First-principles data

1. fluorinated monoclinic-phase HfO2(001), 7.6 bridging F per nm², after adsorbing 0.9 HF per nm², 1.05 nm² supercell: r2SCAN+rVV10 (remark: the starting surface has a lower form) mean Bader charge before the modification (surface O bonded to 1 H of the added atoms) -1.22 e, mean Bader charge after the modification (surface O bonded to 1 H of the added atoms) -1.27 e, mean length of the intact back bonds to Hf before the modification (surface O bonded to 1 H of the added atoms) 1.942 Å, mean length of the intact back bonds to Hf after the modification (surface O bonded to 1 H of the added atoms) 2.101 Å